Simulation summary

Within HSE06 ΔSCF on r2SCAN+rVV10 geometries, an O atom (bonded to H and C; donating an H bond to O) of intact adsorbed EtCOOH on dried amorphous SiO2 substrate with exposed, strained silicon sites and 1.4 × 10¹⁴ free OH groups per cm² (adsorbed at an areal density of 0.69/nm²) (remark: its lab check passed, but had no case like this; one small patch, and a learned potential made the glass; the surface is metastable, as it has a lower form; at best metastable, as a reacted form is lower) is found to have a BE(O 1s) relative to E_vac of the surface prior to adsorption (single-line experimental calibration) of 539.89 eV and a binding energy offset of the oxygen 1s photoemission peak from the substrate's own peak of 1.73 eV.
Within r2SCAN ΔSCF on r2SCAN+rVV10 geometries, a surface O atom (bonded to H and Al, and to Al of the adsorbate; donating 2 H bonds to O; 0.2 Å above the adsorbate-free surface's top heavy atom) beside the adsorbed product of the step (O)2AlMe* + H2O → (O)2Al(OH)* + CH4 (earlier: AlMe3 monomer binds at O-H and loses Me as CH4, then the grafted group loses Me as CH4 to another O-H) on surface-hydroxylated (0001) α-Al2O3 (areal density of bridging OH = 15.3 nm⁻²) (adsorbed at an areal density of 0.73/nm²) (remark: its lab check passed, but had no case like this; the product may have lower forms) is found to have a BE(O 1s) relative to E_vac of the surface prior to adsorption (single-line experimental calibration) of 536.40 eV, a binding energy offset of the oxygen 1s photoemission peak from the substrate's own peak of 2.16 eV, an initial-state component of the O 1s binding energy shift with respect to the substrate line of 1.43 eV and an O 1s XPS shift due to final-state effects, measured from the substrate's own peak of 0.73 eV.
Within HSE06 ΔSCF on r2SCAN+rVV10 geometries, a surface O atom (bonded to Hf, and to Si of the adsorbate; accepting an H bond from O; level with the adsorbate-free surface's top heavy atom) beside the adsorbed product of the step O-H* + SiPh(OMe)3 → O-SiPh(OMe)2* + MeOH on OH-terminated m-HfO2(-111) (terminal OH: 2.3 nm⁻², bridging OH: 2.3 nm⁻²) (adsorbed at an areal density of 0.76/nm²) (remark: its lab check passed, but had no case like this; the product may have lower forms) is found to have a BE(O 1s) relative to E_vac of the surface prior to adsorption (single-line experimental calibration) of 535.16 eV and a binding energy offset of the oxygen 1s photoemission peak from the substrate's own peak of -0.04 eV.